First-principles data

Calculations on CdBeO<sub>2</sub> [#33] with r2SCAN yield a frequency of the highest phonon mode of 863 1/cm, a highest long-wavelength LO phonon frequency ω<sub>LO</sub> of 863 1/cm, a centroid of the phonon DOS of 421 1/cm, a Debye temperature from the mean phonon frequency of 808 K, a largest gap in the phonon spectrum of 88 1/cm and a zero-point energy correction of 78.3 meV/atom.
With r²SCAN+rVV10, we obtain for K2SiP2 [Ibam] a frequency of the highest phonon mode of 496 1/cm, a highest long-wavelength LO phonon frequency ω<sub>LO</sub> of 496 1/cm, a centroid of the phonon DOS of 212 1/cm, a Debye temperature from the mean phonon frequency of 406 K, a largest gap in the phonon spectrum of 31 1/cm and a zero-point energy correction of 39.4 meV/atom.
With r2SCAN, we obtain for ZnO [F-43m] a frequency of the highest phonon mode of 563 1/cm, a highest long-wavelength LO phonon frequency ω<sub>LO</sub> of 560 1/cm, a centroid of the phonon DOS of 319 1/cm, a Debye temperature from the mean phonon frequency of 611 K, a largest gap in the phonon spectrum of 125 1/cm and a zero-point energy correction of 59.3 meV/atom. Measurements on ZnO (P63mc) find a Debye temperature of 416 K. Measurements on ZnO (wurtzite, P63mc) find a zone-centre LO phonon of 590 cm⁻¹ (single crystal, 298 K, E1, Raman scattering).
Calculations on hexagonal delafossite YCuO<sub>2</sub> with r2SCAN yield a frequency of the highest phonon mode of 733 1/cm, a centroid of the phonon DOS of 303 1/cm, a Debye temperature from the mean phonon frequency of 581 K, a largest gap in the phonon spectrum of 126 1/cm, a zero-point energy correction of 56.3 meV/atom and a c<sub>v</sub> at 298 K of 0.439 J/g·K.
Calculations on Pd13Te3 [Fd-3m] with r2SCAN yield a frequency of the highest phonon mode of 204 1/cm, a centroid of the phonon DOS of 114 1/cm, a Debye temperature from the mean phonon frequency of 219 K, a largest gap in the phonon spectrum of 16 1/cm, a zero-point energy correction of 21.3 meV/atom and a c<sub>v</sub> at 298 K of 0.219 J/g·K.
With r²SCAN+U+rVV10, we obtain for CrI3 [C2/m] a frequency of the highest phonon mode of 257 1/cm, a highest long-wavelength LO phonon frequency ω<sub>LO</sub> of 255 1/cm, a centroid of the phonon DOS of 119 1/cm, a Debye temperature from the mean phonon frequency of 228 K, a largest gap in the phonon spectrum of 82 1/cm and a zero-point energy correction of 22.1 meV/atom.
With r2SCAN, we obtain for EuOF [#166] a frequency of the highest phonon mode of 539 1/cm, a highest long-wavelength LO phonon frequency ω<sub>LO</sub> of 539 1/cm, a centroid of the phonon DOS of 267 1/cm, a Debye temperature from the mean phonon frequency of 512 K, a largest gap in the phonon spectrum of 0 1/cm and a zero-point energy correction of 49.7 meV/atom.
Calculations on Ba2AgPtO6 [I4/m] with r2SCAN (remark: may be too low, without LO-TO splitting) yield a frequency of the highest phonon mode of 587 1/cm.
With r2SCAN, we obtain for olivine-type CaYGaO<sub>4</sub> [#62] a frequency of the highest phonon mode of 740 1/cm, a highest long-wavelength LO phonon frequency ω<sub>LO</sub> of 740 1/cm, a centroid of the phonon DOS of 338 1/cm, a Debye temperature from the mean phonon frequency of 647 K, a largest gap in the phonon spectrum of 0 1/cm and a zero-point energy correction of 62.8 meV/atom.
Calculations on In3ZrF7 [P1] with r²SCAN+rVV10 yield a frequency of the highest phonon mode of 568 1/cm, a highest long-wavelength LO phonon frequency ω<sub>LO</sub> of 566 1/cm, a centroid of the phonon DOS of 190 1/cm, a Debye temperature from the mean phonon frequency of 364 K, a largest gap in the phonon spectrum of 98 1/cm and a zero-point energy correction of 35.3 meV/atom.
With r²SCAN+rVV10, we obtain for luzonite-type In<sub>3</sub>GaAs<sub>4</sub> [#215] (remark: may be too low, without LO-TO splitting) a frequency of the highest phonon mode of 250 1/cm.
Calculations on norrishite (KLiMn<sub>2</sub>Si<sub>4</sub>O<sub>12</sub>) with r²SCAN+U yield a frequency of the highest phonon mode of 1123 1/cm, a centroid of the phonon DOS of 475 1/cm, a Debye temperature from the mean phonon frequency of 911 K, a largest gap in the phonon spectrum of 144 1/cm, a zero-point energy correction of 88.4 meV/atom and a c<sub>v</sub> at 298 K of 0.718 J/g·K.
With r²SCAN+U, we obtain for ZnScMo<sub>3</sub>O<sub>8</sub> [#9] a frequency of the highest phonon mode of 741 1/cm, a highest long-wavelength LO phonon frequency ω<sub>LO</sub> of 740 1/cm, a centroid of the phonon DOS of 361 1/cm, a Debye temperature from the mean phonon frequency of 693 K, a largest gap in the phonon spectrum of 0 1/cm and a zero-point energy correction of 67.2 meV/atom.
With r²SCAN+U, we obtain for NiCrO4 [Cmcm] a frequency of the highest phonon mode of 1020 1/cm, a highest long-wavelength LO phonon frequency ω<sub>LO</sub> of 1020 1/cm, a centroid of the phonon DOS of 419 1/cm, a Debye temperature from the mean phonon frequency of 805 K, a largest gap in the phonon spectrum of 302 1/cm and a zero-point energy correction of 78.0 meV/atom.
Calculations on palmierite-type Sr<sub>3</sub>(PO<sub>4</sub>)<sub>2</sub> with r2SCAN yield a frequency of the highest phonon mode of 1155 1/cm, a highest long-wavelength LO phonon frequency ω<sub>LO</sub> of 1155 1/cm, a centroid of the phonon DOS of 428 1/cm, a Debye temperature from the mean phonon frequency of 820 K, a largest gap in the phonon spectrum of 320 1/cm and a zero-point energy correction of 79.5 meV/atom.
With r²SCAN+rVV10, we obtain for AuScTe<sub>2</sub> [#113] a frequency of the highest phonon mode of 234 1/cm and a highest long-wavelength LO phonon frequency ω<sub>LO</sub> of 233 1/cm.
Calculations on BaSr<sub>2</sub>(PO<sub>4</sub>)<sub>2</sub> [#166] with r2SCAN yield a frequency of the highest phonon mode of 1109 1/cm, a highest long-wavelength LO phonon frequency ω<sub>LO</sub> of 1109 1/cm, a centroid of the phonon DOS of 422 1/cm, a Debye temperature from the mean phonon frequency of 809 K, a largest gap in the phonon spectrum of 314 1/cm and a zero-point energy correction of 78.4 meV/atom.
Calculations on LiNiO<sub>2</sub> [#12] with r²SCAN+U yield a frequency of the highest phonon mode of 668 1/cm, a highest long-wavelength LO phonon frequency ω<sub>LO</sub> of 660 1/cm, a centroid of the phonon DOS of 382 1/cm, a Debye temperature from the mean phonon frequency of 733 K, a largest gap in the phonon spectrum of 0 1/cm and a zero-point energy correction of 71.1 meV/atom.
With r²SCAN+rVV10, we obtain for BPSe<sub>4</sub> [#16] a frequency of the highest phonon mode of 668 1/cm and a highest long-wavelength LO phonon frequency ω<sub>LO</sub> of 668 1/cm.
Calculations on LiF [#225] with r2SCAN yield a frequency of the highest phonon mode of 659 1/cm, a highest long-wavelength LO phonon frequency ω<sub>LO</sub> of 659 1/cm, a centroid of the phonon DOS of 336 1/cm, a Debye temperature from the mean phonon frequency of 645 K, a largest gap in the phonon spectrum of 0 1/cm and a zero-point energy correction of 62.5 meV/atom. In experiments on it, the zone-centre LO phonon is 659 cm⁻¹ (NaCl type) and the Debye temperature is 736 K (calorimetric).
Calculations on Sr<sub>2</sub>Ag<sub>2</sub>TeSeF<sub>2</sub> [#99] with r2SCAN yield a frequency of the highest phonon mode of 352 1/cm, a highest long-wavelength LO phonon frequency ω<sub>LO</sub> of 352 1/cm, a centroid of the phonon DOS of 135 1/cm, a Debye temperature from the mean phonon frequency of 259 K, a largest gap in the phonon spectrum of 12 1/cm and a zero-point energy correction of 25.1 meV/atom.
With r²SCAN+U, we obtain for CeMn(AsO4)2 [I-4m2, tetragonal] a frequency of the highest phonon mode of 920 1/cm, a centroid of the phonon DOS of 367 1/cm, a Debye temperature from the mean phonon frequency of 704 K, a largest gap in the phonon spectrum of 255 1/cm, a zero-point energy correction of 68.3 meV/atom and a c<sub>v</sub> at 298 K of 0.477 J/g·K.
With r2SCAN, we obtain for Sc6SbO12 [R-3] (remark: may be too low, without LO-TO splitting) a frequency of the highest phonon mode of 731 1/cm.
With r2SCAN, we obtain for Tl<sub>4</sub>V<sub>2</sub>O<sub>7</sub> [#164] a frequency of the highest phonon mode of 904 1/cm, a highest long-wavelength LO phonon frequency ω<sub>LO</sub> of 902 1/cm, a centroid of the phonon DOS of 282 1/cm, a Debye temperature from the mean phonon frequency of 541 K, a largest gap in the phonon spectrum of 252 1/cm and a zero-point energy correction of 52.4 meV/atom.